{"compound": "ordered Na1.75Li0.25O", "space_group": "#131", "method": "r²SCAN", "magnetic moment per atom [Bohr magnetons per atom]": 0.00}